Simulation summary

crystal  symmetry  system  theory  remark  result
monoclinic ordered ZnS0.5Se0.5  Cm, no. 8  P_S defect (site 1 of 3), sublattice concentration 1/9  r²SCAN+SOC  doubtful: it includes the strain energy of another functional's geometry  substitutional energy 2.46 eV
hexagonal Hf4AlC2Te  P-6m2, no. 187  (11-20) slab, 8.4 Å thick film  optB88-vdW  -  average DOS within approximately ±0.2 eV of the Fermi level 0.603 states/eV per atom
IrPdGe  P4/nmm  -  GGA-PBEsol  -  formation enthalpy -0.25 eV/atom
NbIrPb  F-43m  -  SevenNet-0 (machine-learned potential)  -  bulk modulus B0 141 GPa
rhombohedral Mg2Rh3Ge2  R-3m, no. 166  neutral Mg_Ge defect, 28-site supercell  HSE  -  average DOS within approximately ±0.4 eV of the Fermi level 0.344 states/eV per atom
Y2Pt6Al  -  (001) film, about 12 Å thick (on the ordered crystal's own axes)  MS1  -  electron work function 4.74 eV
rhombohedral MgPt2Zn2Ga2  R-3m, no. 166  (11-20) slab, 10.8 Å thick film  BEEF-vdW  -  electron work function 4.68 eV
rutile GeO2  P42/mnm  Sn substituting for Ge, 1 in 16  HSE  doubtful: it includes the strain energy of another functional's geometry  substitutional energy 0.66 eV
YI3  -  neutral Y vacancy in a sheet, 32-atom cell  HSE  doubtful  net spin magnetic moment per cell 1 μB
hexagonal Mg7Ga4  P-6m2, no. 187  neutral V_Ga defect (10-fold site), 33-atom host supercell, Mg-rich regime  HSE  doubtful: it includes the strain energy of another functional's geometry  formation enthalpy 0.55 eV
SnGeBi4Te8  -  sheet  DFT-LDA  -  ionization potential (IP) 5.08 eV
rhombohedral Ca3Ni7Si2  R-3m, no. 166  -  LAK  -  average DOS within approximately ±0.4 eV of the Fermi level 0.521 states/eV per atom
monoclinic ordered Mg0.5Zn1.5SiO4  C2, no. 5  neutral V_Zn defect (site 2 of 2), supercell size: 28 atoms, reference: pure elements  revTPSS  doubtful: it includes the strain energy of another functional's geometry  formation enthalpy 6.39 eV
monoclinic ordered In0.5Al0.5Se  C2/c, no. 15  (010) slab, 12.1 Å thick film  GGA-PBEsol  -  ionization potential (IP) 5.40 eV
rhombohedral InSb2Se  R3m, no. 160  sheet, 1-layer-thick film  r²SCAN+D3(BJ)  -  mean nearest-neighbour (NN) spacing 2.768 Å; thickness t measured between outermost atomic centres 5.260 Å; cell parameter a 4.052 Å
trigonal HfTaS2Se2  P3m1, no. 156  -  r²SCAN+D3(BJ)  -  cell parameter a 3.559 Å; length of lattice vector c 12.12 Å
cubic hafnium vanadate  Pa-3, no. 205  H_O defect (next to 2 V), sublattice concentration 1/28  DD-r²SCANH  -  calculated highest occupied to lowest unoccupied eigenvalue gap 2.866 eV; net spin magnetic moment per cell 1 μB; highest spin moment of any atom 0.454 μB
cubic MgAuIn  F-43m, no. 216  (110) slab, 4.5 Å thick film  DFT-LDA  -  average DOS within approximately ±0.2 eV of the Fermi level 0.660 states/eV per atom
rhombohedral Ni3GaB  R-3m, no. 166  -  GGA-PBEsol  -  average DOS within approximately ±0.4 eV of the Fermi level 0.550 states/eV per atom
tetragonal TaNbCrRu  P4mm, no. 99  (110) slab, 4.4 Å thick film  HSE  -  magnetization M 0.53 μB/atom
rhombohedral Rb5AgSb2  R-3m, no. 166  neutral V_Sb defect, 32-site supercell  DD-RSH-CAM  -  highest spin moment of any atom 0.077 μB
La2ZrRh4Sb3  P-4m2  neutral Rh vacancy (site 1 of 3), 30-atom cell  r²SCAN  -  average DOS within approximately ±0.4 eV of the Fermi level 0.676 states/eV per atom
tetragonal Sr2CaAu2  P4/mbm, no. 127  -  MACE-MPA-0 (machine-learned potential)  -  elastic stiffness coefficient c44 22.23 GPa; Hill-averaged Poisson ratio 0.302; longitudinal wave velocity of the polycrystalline aggregate 2.765 km s⁻¹; transverse wave speed cT in a polycrystalline solid 1.472 km s⁻¹; ΘD (elastic) 155.1 K
Na4CdAs2  R-3m  neutral Na vacancy (9-fold site), 28-atom cell  DFT-LDA  doubtful  net spin magnetic moment per cell 0.229 μB; highest spin moment of any atom 0.024 μB